Calculated properties

According to SCAN, BaCu2TiS4 in I222 (at 4.5 GPa) has a mean electron effective mass of 0.62 electron masses.